ωB97M-V//r²SCAN+rVV10 predicts that the reaction O-H* + GeH4 → O-GeH3* + H2 on amorphous SiO2 film surface with an areal OH density of 4.1/nm² (surface cell area 1.45 nm²) (remark: r2SCAN+rVV10 missed its lab check on barriers; one patch of a glass that a learned potential made; the slab has a lower form) has an E_TS − E(separated reactants) of 1.44 eV.
HSE06-D3(BJ)//r²SCAN+rVV10 gives the reaction [C6H6N]* + WF6 → F* + [C6H6N]WF5 at a full inhibitor layer of aniline (bound by aniline + OH* → C6H6N* + H2O; 4.5 per nm²) on amorphous Al2O3 film surface with an areal OH density of 7.2/nm² (surface cell area 1.11 nm²) (remark: not checked against measurements; from a constrained structure, not a true saddle; one patch of a glass that a learned potential made; the slab has a lower form; the top may be a constrained point on the way into the layer) an E_TS − E(separated reactants) of 1.42 eV and an activation energy E_a referenced to the adsorbed state of 1.71 eV.
r²SCAN+rVV10 gives the reaction Hf(NMe2)4 → C8H23HfN4* + H* (by C-H scission; Hf(NMe2)4 = tetrakis(dimethylamido)hafnium) at a full inhibitor layer of ethanol (bound by EtOH → C2H5O* + ½ H2; 5.7 per nm²) on Ru (0001), bare (surface cell area 1.57 nm²) (remark: not checked against measurements; the inhibitors move aside, over an unknown barrier) an E_TS − E(separated reactants) of 0.90 eV, an activation energy E_a referenced to the adsorbed state of 1.57 eV, an increase in TS energy caused by the inhibitor, relative to the uninhibited surface, each at its best site of 4.47 eV and a reaction energy from the separated reactants to the adsorbed products of 0.23 eV.
r²SCAN+rVV10 predicts that the reaction [C4H8O]H* + HfCl4 → [C4H8O]HfCl3* + HCl at a full inhibitor layer of butanal (bound by butanal + H* → C4H9O*; 3.0 per nm²), less one molecule per cell, on hydroxylated monoclinic ZrO2(-111) with 4.5 bridging OH nm⁻² (surface cell area 1.33 nm²) (remark: not checked against measurements; an unconfirmed saddle) has an E_TS − E(separated reactants) of -0.53 eV and an activation energy E_a referenced to the adsorbed state of 2.41 eV.
r²SCAN+rVV10 predicts that the reaction C3H9Si* + H2 → C3H10Si + H* at a full inhibitor layer of chlorotrimethylsilane (bound by SiMe3Cl → SiC3H9* + Cl*; 2.2 per nm²) on clean TiN(100) surface (surface cell area 1.78 nm²) (remark: this method missed its lab check on layers' densities and losses) has an E_TS − E(separated reactants) of 0.70 eV, a largest barrier from any local minimum along the path of 0.56 eV, a reaction energy from the separated reactants to the adsorbed products of -0.24 eV, a reaction energy between isolated reactants and isolated products of 0.66 eV and a desorption energy of the gaseous by-product of 0.90 eV.
HSE06-D3(BJ)//r²SCAN+rVV10 predicts that the reaction O-[C6H15Si]* + HfCp(NMe2)3 → O-Hf(C5H5)(NMe2)2* + [C6H15Si]NMe2 (HfCp(NMe2)3 = (cyclopentadienyl)tris(dimethylamido)hafnium) at a full inhibitor layer of butyl(dimethylamino)dimethylsilane (bound by SiMe2(nBu)(NMe2) + H* → SiC6H15* + C2H7N; 2.5 per nm²) on amorphous HfO2 film surface with an areal OH density of 6.7/nm² (surface cell area 1.19 nm²) (remark: not checked against measurements; from a constrained structure, not a true saddle; one patch of a glass that a learned potential made) has an E_TS − E(separated reactants) of 3.69 eV and an activation energy E_a referenced to the adsorbed state of 4.51 eV.
rev-vdW-DF2//r²SCAN+rVV10 gives the reaction Si2Cl6 → Si(SiCl3)Cl2* + Cl* at a full inhibitor layer of aniline (bound by aniline → C6H6N* + ½ H2; 2.0 per nm²) on W (110), bare (surface cell area 1.48 nm²) (remark: not checked against measurements; from a constrained structure, not a true saddle; other bonds change too) an E_TS − E(separated reactants) of -2.10 eV, an activation energy E_a referenced to the adsorbed state of 0.07 eV and an increase in TS energy caused by the inhibitor, relative to the uninhibited surface, each at its best site of -1.53 eV.
r²SCAN+rVV10 predicts that the reaction [C2H3O2]* + Hf(MeCp)2Me(OMe) → Me* + [C2H3O2]Hf(MeCp)2(OMe)* (Hf(MeCp)2Me(OMe) = methoxo(methyl)bis(methylcyclopentadienyl)hafnium) at a full inhibitor layer of acetic acid (bound by AcOH → C2H3O2* + ½ H2; 6.7 per nm²), less one molecule per cell, on Cu (111), bare (surface cell area 1.48 nm²) (remark: not checked against measurements; an unconfirmed saddle) has an E_TS − E(separated reactants) of 0.53 eV and an activation energy E_a referenced to the adsorbed state of 1.30 eV.
rev-vdW-DF2//r²SCAN+rVV10 predicts that the reaction Ru(tmm)(CO)3 → Ru(tmm)(CO)2* + CO* (Ru(tmm)(CO)3 = tricarbonyl(trimethylenemethane)ruthenium) at a full inhibitor layer of trimethoxy(propyl)silane (bound by Si(nPr)(OMe)3 → SiC5H13O2* + CH2O* + ½ H2; 2.0 per nm²) on bare Mo(110) (1.54 nm² cell) (remark: not checked against measurements; from a constrained structure, not a true saddle; the inhibitors move aside, over an unknown barrier; the top may be a constrained point on the way into the layer) has an E_TS − E(separated reactants) of 0.74 eV and an increase in TS energy caused by the inhibitor, relative to the uninhibited surface, each at its best site of 5.49 eV.
ωB97M-V//r²SCAN+rVV10 gives the reaction N-H* + MoO2Cl2 → N-MoO2Cl* + HCl at a full inhibitor layer of benzenethiol (bound by PhSH + NH2* → C6H5S* + NH3; 3.4 per nm²), less one molecule per cell, on amorphous Si3N4 surface with 4.3 NH2 nm⁻² and 4.3 NH nm⁻² (surface cell area 1.16 nm²) (remark: not checked against measurements; its edge-sharing tetrahedra may be unusually reactive; one patch of a glass that a learned potential made; the slab has a lower form) an E_TS − E(separated reactants) of 0.49 eV and an activation energy E_a referenced to the adsorbed state of 1.49 eV.